Computed values

Within r²SCAN+rVV10, HgK2S2 in No. 57 is found to have a Hg–S nearest-neighbor distance of 2.33 angstrom and a K–S nearest-neighbor distance of 3.07 angstrom.
Within r2SCAN meta-GGA, Ag3Al in Pmmn is found to have an elastic stiffness C44 of 8.9 GPa, an elastic stiffness C55 of 29.6 GPa and an elastic stiffness C66 of 25.9 GPa.
CsF4H5I2O6 in No. 14 was studied in r2SCAN meta-GGA, where its V_zz at the Cs nucleus equals 4.96 ×10²¹ V/m², its (V_xx − V_yy)/V_zz at the Cs site equals 0.68, its modulus of the cesium nuclear quadrupole coupling e²Qq/h equals 0.411 MHz, its highest pure quadrupole resonance frequency of cesium equals 0.084 MHz, its V_zz at the I nucleus equals -68.0 ×10²¹ V/m² and its (V_xx − V_yy)/V_zz at the I site equals 0.79.
AlSnTi2 in No. 119 was studied in r2SCAN meta-GGA, where its Ti 3d electron count per atom (filled states) equals 3.0, its Ti 3d-band center vs. E_F (occupied states) equals -1.57 eV, its Al 3p electron count per atom (filled states) equals 2.4, its Al 3p-band center vs. E_F (occupied states) equals -3.04 eV, its Sn 5s electron count per atom (filled states) equals 1.3 and its Sn 5s-band center vs. E_F (occupied states) equals -8.18 eV.